formula, system, method, remark, result
reaction AlH(CH₃)₂* → AlH(CH₃)* + CH₃* on Al/Sc-terminated Al₃Sc(111) precovered with 8.6 Cl per nm², A = 1.16 nm², rev-vdW-DF2, this method puts whole depositions too far uphill; an adsorbed state may be short-lived, reaction energy at infinite separation of the adsorbed species -0.03 eV
gaseous MoO2(NEtMe), name: (ethylmethylamido)dioxomolybdenum, binary-encounter-Bethe (BEB) theory on G0W0 levels//ωB97X-D3(BJ), not checked against measurements, electron-impact total ionization cross section (TICS) at 10 eV 0.135 Å²; electron-impact total ionization cross section (TICS) at 12 eV 0.684 Å²; electron-impact total ionization cross section (TICS) at 15 eV 2.45 Å²; electron-impact total ionization cross section (TICS) at 20 eV 6.42 Å²; electron-impact total ionization cross section (TICS) at 30 eV 12.3 Å²; electron-impact total ionization cross section (TICS) at 50 eV 17.4 Å²